Calculated properties

r2SCAN+rVV10 predicts that an isolated Mn adatom on strained Ru(0001) (in-plane ε_xx = ε_yy = −1.5%) has a shortest adatom–Ru bond length at the saddle point of the hop with the lowest activation energy of 2.48 angstrom, a saddle-point height over the outermost atom of the clean surface, lowest-energy hopping path of 2.06 angstrom, a Bader charge at the transition state of the lowest-barrier hop of 0.62 e and an absolute value of the Hirshfeld-projected spin moment on the adatom, easiest-hop TS of 4.54 μB.